DFT results

compound & space group & method & remark & alloy formation enthalpy from the R3 parent compounds Li$_2$PNbS$_6$ and Na$_2$PNbS$_6$ [meV per atom] \\
\hline
NaLiPNbS$_6$ & R3 & PBEsol & doubtful: it includes the strain energy of another functional's geometry & -5.455 \\